Simulation summary

ordered Ga0.5In0.5As0.25P0.25Sb0.5 in Pm was studied in PET-OMat-S+D3(BJ) (machine-learned potential), where its energy of mixing from GaInAsSb and GaInPSb in the P3m1 structure equals 0.190 meV/atom.